r²SCAN+rVV10 gives Ru(EtCp)2 adsorbed on fluorinated anatase TiO2(101), with 5.2 terminal F and 5.2 bridging F per nm² (molecularly adsorbed at 0.86 per nm²) (remark: the gap nearly closes, so it's sensitive to the cell and method) a shortest nonbonded distance from adsorbate Ru to surface F of 3.50 Å, a largest change in Ru-C bond length on adsorption of 0.050 Å and a largest change in C-C bond length on adsorption of 0.011 Å.